DFT results

| Formula | Space group | System | Theory | Remark | Result |
|---|---|---|---|---|---|
| monoclinic Pt5Cu | C2/m | (100) slab, 11.6 Å thick film | r²SCAN+SOC | doubtful: it includes the strain energy of another functional's geometry | γ_surf 1.9 J/m2 |
| Mn5O8 | R-3m | neutral Mn vacancy (site 2 of 3), 26-atom cell | DFT (r2SCAN) | - | avg. 1NN radial relaxation around the defect (+ outward, − inward) 0.087 Å; maximum host-atom displacement Δr_max 0.124 Å |
| Ta6Al7 | - | thin (10-11)-oriented layer, t ≈ 13 Å, outermost Al atoms replaced with Si | DFT (r2SCAN) | - | N(E) within ~0.2 eV of EF 0.566 states/eV per atom |
| orthorhombic NiBi | Cmcm | - | optB88-vdW | - | N(E) within ~0.4 eV of EF 0.642 states/eV per atom |
| Cs2TeCl4Br2 | I4/mmm | - | DFT (r2SCAN) | - | cell volume per atom 35 A^3/atom |
| La5Ir2Sb | Fmmm | - | r²SCAN+D3(BJ)-ATM | - | N(E) within ~0.4 eV of EF 0.847 states/eV per atom |
| monoclinic Zr4ZnIn | C2/m | - | PET-OMAD-S (machine-learned potential) | - | cell volume per atom 21 A^3/atom |
| hexagonal Mg3IrGa3Ge2 | P-62m | (10-10) slab, 17.7 Å thick film | DFT (r2SCAN) | - | γ_surf 0.8 J/m2 |
| Ag5Cu3 | Pmm2 | Mn substituting for Cu (site 2 of 2), 1 in 12 | DFT (PBEsol) | - | N(E) within ~0.4 eV of EF 0.309 states/eV per atom; spin polarisation near the Fermi level -10.67 %; total spin magnetic moment of the cell 3.869 μB; highest spin magnetic moment among all atomic sites 3.825 μB |
| RbLiRuF6 | P312 | - | DFT (r2SCAN) | - | cell volume per atom 16 A^3/atom |
| monoclinic CaMgVO4F | C2/c | - | hybrid DFT (HSE06) | - | theoretical max. energy gap near EF 5.630 eV; theoretical energy gap between occupied and unoccupied states 5.630 eV |
| orthorhombic KSmF4 | Pnma | (001) slab, 15.3 Å thick film | DFT (r2SCAN) | - | highest spin magnetic moment among all atomic sites 4.804 μB |
| L12 Mn3Sb | Pm-3m | - | hybrid DFT (HSE06) | - | net spin moment 3.1 μ_B/atom |
| tetragonal TiNi4P2 | P42/mnm | (001) slab, 5.3 Å thick film | DFT (PBEsol) | - | N(E) within ~0.2 eV of EF 1.050 states/eV per atom |
| full-Heusler MnCo2Ge | - | Ti substitutional on Co, sublattice concentration 1/16 | DFT (r2SCAN) | - | N(E) within ~0.4 eV of EF 0.368 states/eV per atom; spin polarisation near the Fermi level 32.11 %; total spin magnetic moment of the cell 40.97 μB; highest spin magnetic moment among all atomic sites 3.309 μB |
| tetragonal Ti2Si3C5 | I-4m2 | Ta substitutional on Ti, sublattice concentration 1/10 | DFT (r2SCAN) | - | energy of substitution 0.5 eV |
| hexagonal Y10In3Te3 | P-62m | Br substitutional on Te, sublattice concentration 1/6 | rVV10 | - | N(E) within ~0.4 eV of EF 0.840 states/eV per atom |
| tetragonal TiNi12 | I4/mmm | neutral Ni vacancy (10-fold site), cell size N_atoms = 26 | DFT (PBEsol) | - | N(E) within ~0.4 eV of EF 1.607 states/eV per atom; spin polarisation near the Fermi level -41.99 %; total spin magnetic moment of the cell 9.12 μB; highest spin magnetic moment among all atomic sites 0.533 μB |
| tetragonal CoPtNi2Al2 | P4mm | (110) slab, 6.0 Å thick film | DFT (PBEsol) | - | mean nearest-neighbor separation 2.407 Å; geometric slab thickness excluding atomic radii 4.325 Å; shortest interatomic distance 2.331 Å |
| tetragonal AcZn2PN4 | I-42m | neutral Ac vacancy, 32 atoms per supercell, pure elements as reference | DFT (PBEsol) | - | formation energy 7.4 eV |
| Li2BaCd2Ge2 | R-3m | - | DFT (r2SCAN) | - | E_form -0.5 eV per atom |
| monoclinic Zn5SSe2Te2 | Cm | - | vdW-DF3-opt2 | - | theoretical max. energy gap near EF 0.862 eV; theoretical energy gap between occupied and unoccupied states 0.862 eV |
| tetragonal In2BP3 | I-4m2 | (100) slab, 3.7 Å thick film | PBEsol+D3 | doubtful: it includes the strain energy of another functional's geometry | γ_surf 0.7 J/m2 |
| tetragonal Hf2TiNi | P4/mmm | - | DFT (r2SCAN) | - | E_form -0.2 eV per atom |
| orthorhombic Ag2O3 | Fdd2 | Ir substitutional on Ag, sublattice concentration 1/12 | DFT (PBEsol) | - | energy of substitution -1.5 eV |
| CaMgAg5 | I-4m2 | - | r²SCAN+D3(BJ)-ATM+SOC | - | N(E) within ~0.4 eV of EF 0.352 states/eV per atom |
| monoclinic SnGe7Se7Te | Pm | neutral Ge-on-Se antisite defect (site 2 of 7), 32 atoms per supercell, pure elements as reference | DFT (LDA) | - | formation energy 1.9 eV |
| tetragonal VAgGa | P4/nmm | - | optPBE-vdW | - | N(E) within ~0.4 eV of EF 0.527 states/eV per atom |
| NbNiSi | Pnma | (001) surface, 7.0 Å film | DFT (r2SCAN) | - | mean nearest-neighbor separation 2.392 Å; geometric slab thickness excluding atomic radii 5.680 Å; shortest interatomic distance 2.266 Å |
| trigonal Sr3As2 | P-3m1 | - | DFT (PBEsol) | doubtful | average high-frequency dielectric constant 8.954; long-wavelength index of refraction (isotropic average) 2.992 |
| Ru2IrSi3 | P4/mmm | (110) surface, 4.2 Å film | TM | doubtful | N(E) within ~0.2 eV of EF 0.591 states/eV per atom |
| trigonal Cs2NaMnH6 | P-3m1 | (11-20) slab, 12.4 Å thick film | r²SCAN+rVV10 | - | theoretical E_gap 0.4 eV |